Calculated properties

AM05 gives Ti3TaC3 (space group #63) (under biaxial strain of +1.6% in the (010) plane) a theoretical band-gap energy of 0.00 eV.

WC gives Bi2InS4I (space group C2/m) a theoretical band-gap energy of 1.19 eV.

hybrid DFT (HSE06) predicts that MAX-phase V2GaC has a theoretical band-gap energy of 0.00 eV.

OFR2 predicts that Y2GaAl4Si (space group #38) (under biaxial strain of +1.5% in the (001) plane) has a theoretical band-gap energy of 0.00 eV.

DFT (r2SCAN) predicts that InMnVH6 (space group P312) (remark: doubtful: the cell isn't fully relaxed) has a theoretical band-gap energy of 0.03 eV.

DFT-PBEsol predicts that AlHf2NbO8 (space group #119) has a theoretical band-gap energy of 2.67 eV.

DD-r2SCANH gives C6Al2Cl10N2S4 (space group #2) (under 1 GPa pressure) a theoretical band-gap energy of 2.38 eV.

r2SCAN+D4 gives AgAl3P2Se2 (space group #115) a theoretical band-gap energy of 1.68 eV.

r2SCANh predicts that cubic calcium metasilicate perovskite (space group #221) has a theoretical band-gap energy of 5.86 eV.

DFT-PBEsol gives Mn3SeO8 (space group #3) (remark: not the ground state) a theoretical band-gap energy of 0.00 eV.

hybrid DFT (HSE06) gives MgTeMoO6 (space group P21212) (+1% biaxial strain in the (001) plane) a theoretical band-gap energy of 4.22 eV.

hybrid DFT (HSE06) predicts that AgSnGaF6 (space group #143) (under biaxial strain of +0.75% in the (0001) plane) has a theoretical band-gap energy of 5.04 eV.